First-principles data

Q: What does GGA-PBE give for the (110) facet of Al3NiRhIr (space group P4mm) (6.3 Å slab)?
A: The surface energy is 1.7 J m⁻².

Q: What does PET-MAD-S 1.6 (machine-learned potential) give for the (100) facet of Ti2CN (space group Pmmn) (9.0 Å slab)?
A: The surface energy is 3.5 J m⁻².

Task: estimate the SevenNet-l3i5 (machine-learned potential) result for the (010) facet of ordered Hf0.5Zr0.5O2 (space group Pc) (5.2 Å slab) (remark: doubtful: the cells may differ in a second way, such as a distortion that only some of them made, so their differences needn't come from the stated change).
Answer: surface energy 0.9 J m⁻²

Task: estimate the r²SCAN result for the (010) facet of PdAg2O2 (space group Immm) (9.1 Å slab).
Answer: surface energy 0.9 J m⁻²

Task: estimate the GGA-PBE result for the (001) facet of Mo2W (space group Fmmm) (13.4 Å slab).
Answer: surface energy 2.9 J m⁻²

Q: What does r²SCAN give for the (11-20) facet of WHfC (space group P3m1) (6.2 Å slab)?
A: The surface energy is 3.2 J m⁻².

Task: estimate the MACE-MPA-0 (machine-learned potential) result for the (11-20) facet of Co3Ge2 (space group P-6m2) (7.8 Å slab).
Answer: surface energy 1.4 J m⁻²

Task: estimate the DFT-LDA result for the (11-20) facet of sodium chromium disulfide (NaCrS2) (space group P-3m1) (7.0 Å slab) (remark: doubtful: it includes the strain energy of another functional's geometry).
Answer: surface energy 1.1 J m⁻²

Q: What does GGA-PBEsol give for the (010) surface of GeSc2SeTe3 (space group Imm2) (8.7 Å film)?
A: The surface energy is 0.4 J m⁻².

Task: estimate the PBE+D3 result for the (110) facet of fluorite-type Ga2Au (4.4 Å slab) (remark: doubtful: it includes the strain energy of another functional's geometry).
Answer: surface energy 1.0 J m⁻²

Task: estimate the GGA-PBEsol result for the (010) surface of PtNiSi2 (space group Pmc21) (17.6 Å film) (remark: doubtful: it includes the strain energy of another functional's geometry).
Answer: surface energy 2.4 J m⁻²

Task: estimate the SevenNet-0+D3(BJ) (machine-learned potential) result for the (110) surface of GeSiO4 (space group C2221) (10.0 Å film).
Answer: surface energy 1.2 J m⁻²

Q: What does r²SCAN give for the (010) facet of V2Hf2CN3 (space group C2/m) (7.7 Å slab) (remark: doubtful: it includes the strain energy of another functional's geometry)?
A: The surface energy is 2.8 J m⁻².

Q: What does WC give for the (001) facet of MoHfSi (space group Pnma) (8.1 Å slab) (remark: doubtful: it includes the strain energy of another functional's geometry)?
A: The surface energy is 2.6 J m⁻².

Q: What does LDA (VWN) give for the (100) facet of Au3Pd (space group I4/mmm) (6.1 Å slab) (remark: doubtful: it includes the strain energy of another functional's geometry)?
A: The surface energy is 1.6 J m⁻².

Q: What does PET-MAD-S 1.6 (machine-learned potential) give for the (10-10) facet of ordered Sc0.5Al0.5N (space group R-3m) (4.4 Å slab)?
A: The surface energy is 3.0 J m⁻².

Q: What does SevenNet-0 (machine-learned potential) give for the (110) facet of NiPdFeMn (space group P4mm) (5.7 Å slab)?
A: The surface energy is 1.3 J m⁻².

Task: estimate the PET-MAD-S 1.6 (machine-learned potential) result for the (100) facet of YLaSi (space group I4/mmm) (4.4 Å slab).
Answer: surface energy 0.9 J m⁻²

Q: What does Stillinger-Weber (force field) give for the (010) facet of Hg2CdTe3 (space group Imm2) (20.7 Å slab)?
A: The surface energy is 0.4 J m⁻².

Task: estimate the GGA-PBE result for the (11-20) facet of Pb3SeTe2 (space group P-3m1) (4.6 Å slab).
Answer: surface energy 0.2 J m⁻²

Q: What does vdW-DF-cx give for the (100) facet of TiHf2N3 (space group C2/m) (6.6 Å slab) (remark: doubtful: it includes the strain energy of another functional's geometry)?
A: The surface energy is 2.0 J m⁻².

Task: estimate the GGA-PBEsol result for the (10-11) facet of A-lanthanum(III) oxide (8.9 Å slab).
Answer: surface energy 1.1 J m⁻²

Q: What does GGA-PBEsol give for the (11-20) surface of AgCoO2 (space group R-3m) (8.5 Å film)?
A: The surface energy is 1.5 J m⁻².

Q: What does PET-OMat-S (machine-learned potential) give for the (11-20) facet of vanadium mononitride (VN) (space group P6_3mc) (8.9 Å slab)?
A: The surface energy is 1.2 J m⁻².

Task: estimate the GGA-PBE result for the (110) facet of ordered Zr0.5Ti0.5C (space group P4/mmm) (4.5 Å slab).
Answer: surface energy 1.5 J m⁻²

Task: estimate the PET-MAD-S 1.6 (machine-learned potential) result for the (11-20) surface of Cd2SSe (space group P3m1) (8.4 Å film).
Answer: surface energy 0.3 J m⁻²

Q: What does EAM (force field) give for the (100) surface of W2Mo5 (space group C2/m) (14.0 Å film)?
A: The surface energy is 3.2 J m⁻².

Task: estimate the r2SCAN+rVV10 result for the (100) facet of GaBP2 (space group P-4m2) (15.8 Å slab) (remark: doubtful: it includes the strain energy of another functional's geometry).
Answer: surface energy 1.1 J m⁻²

Q: What does r²SCAN give for the (110) facet of cubic aluminum arsenide (8.1 Å slab)?
A: The surface energy is 0.9 J m⁻².

Q: What does r²SCAN give for the (100) facet of Cu5Ni (space group C2/m) (12.2 Å slab)?
A: The surface energy is 1.6 J m⁻².

Task: estimate the PBE+D3 result for the (11-20) facet of ordered Mg0.25Cd0.25Zn0.5O (space group P3m1) (6.6 Å slab) (remark: doubtful: it includes the strain energy of another functional's geometry).
Answer: surface energy 1.3 J m⁻²

Q: What does RPBE give for the (11-20) surface of Al2NP (space group R3m) (6.9 Å film) (remark: doubtful: it includes the strain energy of another functional's geometry)?
A: The surface energy is 0.3 J m⁻².